{"compound": "LuTeSe2O", "space_group": "P4/nmm", "method": "GGA-PBEsol", "D(E) averaged from about 0.2 eV below to about 0.2 eV above E_F [states/eV per atom]": 0.148}
{"compound": "Fe3Sn2Ge", "space_group": "P6/mmm", "system": "spins 120° order", "method": "GGA-PBEsol", "remark": "doubtful", "D(E) averaged from about 0.2 eV below to about 0.2 eV above E_F [states/eV per atom]": 1.214}
{"compound": "Zr2CoNiSi2", "space_group": "C2/m", "system": "-1.5% uniaxial strain along [100]", "method": "GGA-PBEsol", "D(E) averaged from about 0.2 eV below to about 0.2 eV above E_F [states/eV per atom]": 0.550, "energy relative to the unstrained structure [meV per atom]": 2.920, "uniaxial stress (tension positive) [GPa]": -4.470}
{"compound": "Rh5Ag", "space_group": "Cmmm", "method": "HSE", "D(E) averaged from about 0.2 eV below to about 0.2 eV above E_F [states/eV per atom]": 1.034}
{"compound": "Ag4PdCa5", "space_group": "P4/mmm", "system": "+1% strain along [100], no Poisson relaxation", "method": "MS-B86bl", "D(E) averaged from about 0.2 eV below to about 0.2 eV above E_F [states/eV per atom]": 0.571}
{"compound": "ordered SnS0.5Se1.5", "space_group": "P3m1", "system": "at the lattice parameters of W2SSe3", "method": "r²SCAN+rVV10", "D(E) averaged from about 0.2 eV below to about 0.2 eV above E_F [states/eV per atom]": 0.504}
{"compound": "Gd2BaSe3", "space_group": "P-3m1", "method": "GGA-PBEsol", "remark": "not the ground state", "D(E) averaged from about 0.2 eV below to about 0.2 eV above E_F [states/eV per atom]": 1.049, "spin polarization near E_F [%]": -65.47, "polycrystalline shear modulus in the Voigt-Reuss-Hill approximation [GPa]": 36.44, "VRH Young's modulus [GPa]": 91.49, "elastic constant C11 [GPa]": 106.0, "elastic constant C12 [GPa]": 28.59}
{"compound": "FeCoCd", "space_group": "P3m1", "system": "on the lattice of FeCoIn", "method": "SOGGA11", "D(E) averaged from about 0.2 eV below to about 0.2 eV above E_F [states/eV per atom]": 1.166, "spin polarization near E_F [%]": -59.72, "largest local spin magnetic moment μ_spin [Bohr magnetons]": 2.575}
{"compound": "NiPt7", "space_group": "Fm-3m", "method": "GGA-PBEsol", "D(E) averaged from about 0.2 eV below to about 0.2 eV above E_F [states/eV per atom]": 1.668, "spin polarization near E_F [%]": -25.79, "polycrystalline shear modulus in the Voigt-Reuss-Hill approximation [GPa]": 86.11, "VRH Young's modulus [GPa]": 234.2, "elastic constant C11 [GPa]": 367.0, "elastic constant C12 [GPa]": 234.0}
{"compound": "Sc5Pt4Li", "space_group": "P4/mmm", "system": "-1.6% biaxial strain in the (001) plane", "method": "DFT-LDA", "D(E) averaged from about 0.2 eV below to about 0.2 eV above E_F [states/eV per atom]": 0.846}
{"compound": "PtV3B4", "space_group": "Pmmm", "method": "r²SCAN+rVV10", "D(E) averaged from about 0.2 eV below to about 0.2 eV above E_F [states/eV per atom]": 0.752}
{"compound": "Cr2ScGe2", "space_group": "I4/mmm", "method": "optB88-vdW", "D(E) averaged from about 0.2 eV below to about 0.2 eV above E_F [states/eV per atom]": 0.531, "largest local spin magnetic moment μ_spin [Bohr magnetons]": 2.158}
{"compound": "TlHO", "space_group": "P-1", "method": "PBEsol+D3", "D(E) averaged from about 0.2 eV below to about 0.2 eV above E_F [states/eV per atom]": 0.476}
{"compound": "Ag3Au2Y3", "space_group": "P-62m", "system": "under uniaxial strain of +2% in the [11-20] direction", "method": "r²SCAN", "D(E) averaged from about 0.2 eV below to about 0.2 eV above E_F [states/eV per atom]": 0.546, "energy relative to the unstrained structure [meV per atom]": 2.209, "uniaxial stress (tension positive) [GPa]": 1.571}
{"compound": "W2Au", "space_group": "C2/m", "method": "WC", "D(E) averaged from about 0.2 eV below to about 0.2 eV above E_F [states/eV per atom]": 0.703}
{"compound": "Sc4SSe5", "space_group": "C2/m", "system": "+0.8% uniaxial strain along [100]", "method": "r²SCAN", "D(E) averaged from about 0.2 eV below to about 0.2 eV above E_F [states/eV per atom]": 0.059, "energy relative to the unstrained structure [meV per atom]": 0.426, "uniaxial stress (tension positive) [GPa]": 0.769}
{"compound": "Ca2PdAu3In2", "space_group": "P3m1", "system": "at 4 GPa", "method": "r²SCAN", "D(E) averaged from about 0.2 eV below to about 0.2 eV above E_F [states/eV per atom]": 0.447}
{"compound": "InAu2Pd", "space_group": "P3m1", "system": "under uniaxial strain of -2.25% in the [11-20] direction", "method": "r²SCAN", "D(E) averaged from about 0.2 eV below to about 0.2 eV above E_F [states/eV per atom]": 0.348, "avg. Fermi velocity v_F [10⁵ m/s]": 7.704, "uniaxial stress (tension positive) [GPa]": 0.037}
{"compound": "La2CuAu3Sn4", "space_group": "P-4m2", "method": "SCAN+rVV10", "D(E) averaged from about 0.2 eV below to about 0.2 eV above E_F [states/eV per atom]": 0.366}
{"compound": "MoSnZrO6", "space_group": "Cm", "method": "DFT-LDA", "D(E) averaged from about 0.2 eV below to about 0.2 eV above E_F [states/eV per atom]": 0.231, "spin polarization near E_F [%]": 50.38, "largest local spin magnetic moment μ_spin [Bohr magnetons]": 1.454}
{"compound": "Mo2NbSe2Te4", "space_group": "P3m1", "method": "rev-vdW-DF2", "D(E) averaged from about 0.2 eV below to about 0.2 eV above E_F [states/eV per atom]": 0.514}
{"compound": "Co2FeHf3", "space_group": "P4/mmm", "method": "r²SCAN", "D(E) averaged from about 0.2 eV below to about 0.2 eV above E_F [states/eV per atom]": 0.521, "spin polarization near E_F [%]": 38.29, "largest local spin magnetic moment μ_spin [Bohr magnetons]": 1.486}
{"compound": "TiW2NiSi4", "space_group": "Pm", "method": "r²SCAN+rVV10", "D(E) averaged from about 0.2 eV below to about 0.2 eV above E_F [states/eV per atom]": 0.607}
{"compound": "TaTe2", "space_group": "R3m", "system": "at a pressure of 6 GPa", "method": "rVV10", "D(E) averaged from about 0.2 eV below to about 0.2 eV above E_F [states/eV per atom]": 0.881, "avg. Fermi velocity v_F [10⁵ m/s]": 2.686}
{"compound": "Cr5Cu", "space_group": "P4/mmm", "method": "r²SCAN", "D(E) averaged from about 0.2 eV below to about 0.2 eV above E_F [states/eV per atom]": 0.932}
{"compound": "IrLu3O", "space_group": "R-3c", "method": "BLYP", "D(E) averaged from about 0.2 eV below to about 0.2 eV above E_F [states/eV per atom]": 0.845}
{"compound": "Hf2Nb2CN", "space_group": "P3m1", "system": "on the lattice of Ti2Nb2CN", "method": "vdW-DF-C09", "D(E) averaged from about 0.2 eV below to about 0.2 eV above E_F [states/eV per atom]": 0.556}
{"compound": "ordered In0.5Al0.5S", "space_group": "R-3m", "method": "WC", "D(E) averaged from about 0.2 eV below to about 0.2 eV above E_F [states/eV per atom]": 0.096}
{"compound": "AgRu4MoNb2", "space_group": "P4/mmm", "system": "-3% isotropic strain within the (001) plane", "method": "AM05", "D(E) averaged from about 0.2 eV below to about 0.2 eV above E_F [states/eV per atom]": 0.896, "mean in-plane stress σ_∥ (positive = tensile) [GPa]": -1.638}
{"compound": "Rh2SrBaO6", "space_group": "P3m1", "system": "+1.2% isotropic strain within the (0001) plane", "method": "GGA-PBEsol", "D(E) averaged from about 0.2 eV below to about 0.2 eV above E_F [states/eV per atom]": 0.577, "energy relative to the unstrained structure [meV per atom]": 1.617, "mean in-plane stress σ_∥ (positive = tensile) [GPa]": 1.825}
{"compound": "Zn4Pt5Co", "space_group": "P4/mmm", "system": "+1% isotropic strain within the (001) plane", "method": "HSE", "D(E) averaged from about 0.2 eV below to about 0.2 eV above E_F [states/eV per atom]": 0.200, "spin polarization near E_F [%]": -5.39, "largest local spin magnetic moment μ_spin [Bohr magnetons]": 2.463}
{"compound": "Ti2IrGa3", "space_group": "R-3m", "method": "HSE", "D(E) averaged from about 0.2 eV below to about 0.2 eV above E_F [states/eV per atom]": 0.408}